Compound  Symmetry  Case  Theory  Remark  Result
Co2Pt3Ni2  I4mm  +2.4% uniaxial strain along [110]  r²SCAN  -  unit-cell edge length a 2.701 angstrom; c-axis length 24.77 angstrom; mass per unit volume 15.09 g cm⁻³; ⟨d<sub>NN</sub>⟩ 2.525 angstrom; longest Co–neighbour distance in the first coordination sphere 2.701 angstrom
ordered Mg<sub>0.4</sub>Zn<sub>0.6</sub>Se  Imm2  in the Mg<sub>2</sub>Zn<sub>3</sub>S<sub>5</sub> lattice  r²SCAN  -  electron effective mass 0.18 mₑ
ordered Cs<sub>0.5</sub>K<sub>0.5</sub>ZnBi  P-3m1  -  PBEsol  -  elastic stiffness coefficient c<sub>44</sub> 10.17 GPa; VRH Poisson's ratio 0.244; longitudinal acoustic velocity (polycrystalline average) 2.708 km s⁻¹; polycrystalline shear wave velocity 1.576 km s⁻¹; Θ<sub>D</sub> (elastic) 158.6 K
Sb2B2N3P  R3m  -  rev-vdW-DF2  doubtful: the average over energy may be far from the value at the Fermi level itself, and can even change the other way  electronic DOS in a window of about ±0.2 eV centered on the Fermi energy 0.275 states/eV per atom